Calculated properties

1. polar orthorhombic (Pca21) HfO2 with Sr on 3.12% of the cation sites and compensating vacancies on 1.56% of the O sites, (001) film at 0% biaxial strain, one quasi-random Hf31SrO63 cell, uniform polarization reversal with oxygen crossing the cation planes, through Pbcm: r²SCAN+rVV10 mean travel of the anions relative to the cations 0.684 Å, effective charge of an anion over its travel -2.04 e
2. gas-phase ion-pair dissociation e⁻ + GeCl3(O2CH) → GeCl2(O2CH)⁺ + Cl⁻ + e⁻: PBE0-D3(BJ)//ωB97X-D3(BJ) (remark: not checked against measurements) thermochemical threshold energy at 0 K 7.83 eV